crystal, symmetry, case, functional, remark, substitution energy [eV]
Nb-W-Al compound NbWAl6, #65, "substitutional Zn on the Al site (ZnAl) (site 1 of 3), 1/24 substitution", SevenNet-l3i5 (machine-learned potential), -, 0.52
L12 HfIr3, -, "substitutional Ti on the Hf site (TiHf), 1/8 substitution", LAK, doubtful: it includes the strain energy of another functional's geometry, 0.47
Ac2O2BrCl, #99, "substitutional S on the Cl site (SCl), 1/4 substitution", LDA, doubtful: it includes the strain energy of another functional's geometry, 3.19
Al2PbGeI2, -, "substitutional Sn on the Ge site (SnGe) in a sheet, 1/4 substitution", PBEsol, doubtful: it includes the strain energy of another functional's geometry, 0.09
TiTaSi4, F222, "Zr substituting for Ti, 1 in 6", PET-OMAD-S (machine-learned potential), -, 0.21
titanium molybdenum telluride TiMoTe4, #187, "substitutional In on the Mo site (InMo), 1/4 substitution", PET-OMat-S (machine-learned potential), doubtful: it includes the strain energy of another functional's geometry, 2.15
α-PbF2, #62, "substitutional In on the Pb site (InPb), 1/8 substitution", MACE-MPA-0 (machine-learned potential), -, 1.08
titanium niobium sulfide TiNbS4, #65, "substitutional Cl on the S site (ClS) (next to 2 Nb and 1 Ti), 1/16 substitution", r2SCAN, -, -0.94
chalcopyrite CuInS2, #122, "substitutional Ni on the Cu site (NiCu), 1/8 substitution", PBE, -, 0.57
tantalum niobium oxide TaNbO5, #1, "substitutional vanadium on the Ta site (site 3 of 3), 1/6 substitution", PBEsol, -, 1.64
MoSeTe, #164, "substitutional P on the Se site (PSe), 1/8 substitution", rev-vdW-DF2, -, 0.98
scandium gallium nitride Sc2GaN3, #36, "substitutional Cd on the Sc site (CdSc), 1/12 substitution", PBE, doubtful: it includes the strain energy of another functional's geometry, 5.62
In3Ga3PAs5, #146, "substitutional Cd on the In site (CdIn) (site 3 of 3), 1/12 substitution", PBE, doubtful: it includes the strain energy of another functional's geometry, 0.74
barium tantalum oxide BaTaO3, #221, "substitutional Lu on the Ba site (LuBa), 1/8 substitution", PET-OMAD-S (machine-learned potential), -, 2.80
lanthanum iridium silicide LaIrSi3, #107, "substitutional Al on the Si site (AlSi) (5-fold site), 1/15 substitution", PET-OMat-S (machine-learned potential), -, 0.30
In4P3As, #160, "substitutional Al on the In site (AlIn) (site 4 of 4), 1/16 substitution", PET-OMAD-S (machine-learned potential), -, -0.56
Ag2Ta2S3Te3, #38, "substitutional Zn on the Ag site (ZnAg), 1/6 substitution", PET-OMAD-S (machine-learned potential), -, -0.26
yttrium scandium nitride Y2Sc3N5, #12, "substitutional O on the N site (ON) (next to 3 Sc and 3 Y), 1/15 substitution", PBEsol, doubtful, -3.36
Sn2PtSSe5, P3m1, "I substituting for S, 1 in 4", LDA, doubtful: it includes the strain energy of another functional's geometry, 0.15
LaRuSi, P4/nmm, "Sb substituting for Si, 1 in 8", SevenNet-0 (machine-learned potential), -, 0.15
GeSi2C2Sn, #156, "substitutional Ga on the Ge site (GaGe), 1/9 substitution", optB88-vdW, doubtful: it includes the strain energy of another functional's geometry, -0.04
Nb2Cr2CN, P4mm, "Zr substituting for Nb (next to 4 C and 1 N), 1 in 8", LDA, doubtful: it includes the strain energy of another functional's geometry, -0.43
RbFe2As2, I4/mmm, "K substituting for Rb, 1 in 5", PBEsol, -, -0.01
Hf4C3N, #166, "substitutional O on the C site (OC) (site 2 of 2), 1/12 substitution", PBEsol, -, -3.83